Computed values

formula  space group  system  functional  WF [eV]
ZrAg2In  P4mm  (110) surface, 6.8 Å film  HSE06  4.1
MgYPdAu intermetallic  -  (110)-cut slab, about 12 Å thick  WC  3.1
Co₂AuCuSn₄ intermetallic  P3̄m1  (101̄0) facet, 3.5 Å film  PBEsol  4.4
Mg3Ir2Ag  P4/mmm  (110) surface, 4.5 Å film  optB88-vdW  3.7